First-principles data

| formula | system | theory | remark | result |
|---|---|---|---|---|
| Zr-Ta-Si metallic glass (34 at.% Ta and 6 at.% Si, balance Zr) | - | r2SCAN | a learned potential made the glass | harmonic heat capacity (100 K) 0.153 J/(g K); harmonic heat capacity (150 K) 0.180 J/(g K); harmonic heat capacity (200 K) 0.193 J/(g K); harmonic heat capacity (250 K) 0.199 J/(g K); harmonic heat capacity (300 K) 0.203 J/(g K); harmonic heat capacity (400 K) 0.206 J/(g K) |
| a-SiN1.083 (2.982 g/cm3) | - | r²SCAN+rVV10 | a learned potential made the glass; this method failed its lab check; its conductivities tend to be low | Allen-Feldman thermal conductivity (100 K) 0.505 W/(m K); Allen-Feldman thermal conductivity (150 K) 0.813 W/(m K); Allen-Feldman thermal conductivity (200 K) 1.05 W/(m K); Allen-Feldman thermal conductivity (250 K) 1.22 W/(m K); Allen-Feldman thermal conductivity (400 K) 1.51 W/(m K); Allen-Feldman thermal conductivity (500 K) 1.61 W/(m K) |
| a-Ta-Ti-Ba-O (cation ratio Ta:Ti:Ba = 71:23:6) | - | r²SCAN+rVV10 | a learned potential made the glass | electronic dielectric constant 4.38; static dielectric constant 19.7 |
| amorphous Si14As9Te71S6 | - | r²SCAN+rVV10 | a learned potential made the glass | density 4.95 g/cm³ |
| a-Se-Te-Ga (32 at.% Te and 13 at.% Ga, balance Se) | - | r²SCAN+rVV10 | a learned potential made the glass; this method failed its lab check; its conductivities tend to be low | Allen-Feldman thermal conductivity (600 K) 0.138 W/(m K) |
| a-Al-Ca-Si-O (cation ratio Al:Ca:Si = 55:26:19) | - | r²SCAN+rVV10 | a learned potential made the glass | harmonic heat capacity (100 K) 0.266 J/(g K); harmonic heat capacity (150 K) 0.429 J/(g K); harmonic heat capacity (200 K) 0.564 J/(g K); harmonic heat capacity (250 K) 0.672 J/(g K); harmonic heat capacity (300 K) 0.758 J/(g K); harmonic heat capacity (400 K) 0.878 J/(g K) |
| a-Hf2Si2N2O5 | N-site F (F_{N}), arithmetic mean over sites | HSE06 | this method failed its lab check in oxides; a learned potential made the glass; only 3 of 6 sites gave a value | effective correlation energy U (charge +1) -0.47 eV |
| a-Ge-Te-Sb (37 at.% Te and 18 at.% Sb, balance Ge) | - | r²SCAN+rVV10 | a learned potential made the glass; its conductivities tend to be high | Cahill-Pohl minimum thermal conductivity at 300 K 0.33 W/(m K); Cahill-Pohl minimum thermal conductivity at high temperature 0.33 W/(m K); longitudinal speed of sound 2.75 km/s; transverse speed of sound 1.54 km/s |
| amorphous Co73B20Zr7 | - | r2SCAN | a learned potential made the glass | harmonic heat capacity (100 K) 0.222 J/(g K); harmonic heat capacity (150 K) 0.310 J/(g K); harmonic heat capacity (200 K) 0.363 J/(g K); harmonic heat capacity (250 K) 0.396 J/(g K); harmonic heat capacity (300 K) 0.418 J/(g K); harmonic heat capacity (400 K) 0.444 J/(g K) |
| a-Zr35.2La3.9O30.5N30.5 | - | r2SCAN | a learned potential made the glass | static dielectric constant 30.090 |
| a-(Zn0.74Mg0.26)O | - | r²SCAN+rVV10 | a learned potential made the glass; this method failed its lab check; its conductivities tend to be low | Allen-Feldman thermal conductivity (100 K) 0.463 W/(m K); Allen-Feldman thermal conductivity (150 K) 0.603 W/(m K); Allen-Feldman thermal conductivity (200 K) 0.700 W/(m K); Allen-Feldman thermal conductivity (250 K) 0.765 W/(m K); Allen-Feldman thermal conductivity (400 K) 0.864 W/(m K); Allen-Feldman thermal conductivity (500 K) 0.893 W/(m K) |
| a-IZO (In:Zn = 91:9) | - | r²SCAN+rVV10 | a learned potential made the glass | density 6.862 g/cm³; Young's modulus 110.396 GPa; mean coordination of the cations 5.560; mean bond length 2.153 Å; formation energy -1.766 eV/atom |
| a-Al-La-Hf-O (cation ratio Al:La:Hf = 38:32:30) | - | r²SCAN+rVV10 | a learned potential made the glass; this method failed its lab check; its conductivities tend to be low | Allen-Feldman thermal conductivity (100 K) 0.374 W/(m K); Allen-Feldman thermal conductivity (150 K) 0.521 W/(m K); Allen-Feldman thermal conductivity (200 K) 0.632 W/(m K); Allen-Feldman thermal conductivity (250 K) 0.712 W/(m K); Allen-Feldman thermal conductivity (400 K) 0.841 W/(m K); Allen-Feldman thermal conductivity (500 K) 0.882 W/(m K) |
| a-Ge-Se-Te-S (25 at.% Se, 24 at.% Te and 19 at.% S, balance Ge) | - | r²SCAN+rVV10 | a learned potential made the glass; this method failed its lab check; its conductivities tend to be low | Allen-Feldman thermal conductivity (100 K) 0.124 W/(m K); Allen-Feldman thermal conductivity (150 K) 0.131 W/(m K); Allen-Feldman thermal conductivity (200 K) 0.134 W/(m K); Allen-Feldman thermal conductivity (250 K) 0.136 W/(m K); Allen-Feldman thermal conductivity (400 K) 0.138 W/(m K); Allen-Feldman thermal conductivity (500 K) 0.138 W/(m K) |
| a-Se-As-Ge (35 at.% As and 13 at.% Ge, balance Se) | - | r²SCAN+rVV10 | a learned potential made the glass | density 4.343 g/cm³; Young's modulus 16.199 GPa; mean coordination 2.607; mean bond length 2.422 Å; formation energy -0.076 eV/atom |
| a-Si-B-O (cation ratio Si:B = 59:41) | - | r²SCAN+rVV10 | a learned potential made the glass; the cells have voids | harmonic heat capacity (100 K) 0.291 J/(g K); harmonic heat capacity (150 K) 0.439 J/(g K); harmonic heat capacity (200 K) 0.569 J/(g K); harmonic heat capacity (250 K) 0.682 J/(g K); harmonic heat capacity (300 K) 0.780 J/(g K); harmonic heat capacity (400 K) 0.936 J/(g K) |
| amorphous Al2SiO5 | interstitial H, mean over sites | HSE06 | this method missed its lab check; a learned potential made the glass; HSE06 spreads holes too much in silica; only 3 of 6 sites gave a value | vertical level above valence band (charge 0 to +1) 0.05 eV; vertical level below conduction band (charge 0 to +1) 5.66 eV |
| a-Al40.1Si2.6O41.3N16 | - | r²SCAN+rVV10 | a learned potential made the glass | mean Born charge (Al) 2.70 e; mean Born charge (N) -2.23 e; mean Born charge (O) -1.94 e; mean Born charge (Si) 3.06 e |
| a-(Ti0.58Hf0.37Ge0.05)O2 | - | r²SCAN+rVV10 | a learned potential made the glass | mean Born charge (Ge) 4.04 e; mean Born charge (Hf) 5.27 e; mean Born charge (O) -2.52 e; mean Born charge (Ti) 4.99 e |
| a-Nb2O5 | Nb-site Si (Si_{Nb}) | HSE06 | this method failed its lab check; a learned potential made the glass; the carrier often lies away from the defect | standard deviation over sites of the transition level above valence band (-1/-2) 0.09 eV; standard deviation over sites of the transition level above valence band (-2/-3) 0.06 eV; standard deviation over sites of the transition level above valence band (-1/-3) 0.06 eV |
| a-Nb-Si-O (cation ratio Nb:Si = 94:6) | - | r²SCAN+rVV10 | a learned potential made the glass | longitudinal speed of sound 4.24 km/s; transverse speed of sound 2.39 km/s |
| a-In-Hf-O (cation ratio In:Hf = 72:28) | - | r²SCAN+rVV10 | a learned potential made the glass | electronic dielectric constant 4.40; static dielectric constant 18.6 |
| amorphous Si77Y18B5 oxynitride with 43% N | - | r²SCAN+rVV10 | a learned potential made the glass | mean Born charge (B) 2.06 e; mean Born charge (N) -2.27 e; mean Born charge (O) -1.93 e; mean Born charge (Si) 3.20 e; mean Born charge (Y) 3.64 e |
| a-La2Si2O7 | Si-site Re (Re_{Si}), arithmetic mean over sites | HSE06 | this method failed its lab check; a learned potential made the glass | transition level above valence band (+3/+2) 1.56 eV; transition level below conduction band (+3/+2) 4.28 eV; transition level above valence band (+2/+1) 2.54 eV; transition level below conduction band (+2/+1) 3.29 eV; transition level above valence band (+1/0) 3.15 eV; transition level below conduction band (+1/0) 2.69 eV |